compound	symmetry	case	theory	remark	equilibrium log₁₀[c_pair/(c_1 c_2)] in dilute solution at 100 °C (c_1 and c_2 for unpaired atoms, all concentrations per host atom)	equilibrium log₁₀[c_pair/(c_1 c_2)] in dilute solution at 400 °C (c_1 and c_2 for unpaired atoms, all concentrations per host atom)
copper	Fm-3m	substitutional Ru-P pair (both on Cu sites), 108-atom host supercell	DFT-r2SCAN	not checked against measurements; only an order of magnitude, with no vibrational entropy	6.1	3.9
aluminum	Fm-3m	pair of substitutional silicon (replacing aluminum) and interstitial nitrogen atoms, 108-atom host supercell	RPBE on rescaled r2SCAN geometries	not checked against measurements; takes r2SCAN's k-mesh correction, which is too large for this functional; only an order of magnitude, with no vibrational entropy	1.6	1.4